Calculated properties

* zinc blende GaAs, boron at an interstitial site (B_{i}), charge state -1: r2SCAN meta-GGA on-site force constant of B along the softest direction 11.4 eV/Å², intermediate principal on-site spring constant k_mid of boron 14.8 eV/Å², largest eigenvalue of the on-site force-constant matrix of B 16.6 eV/Å²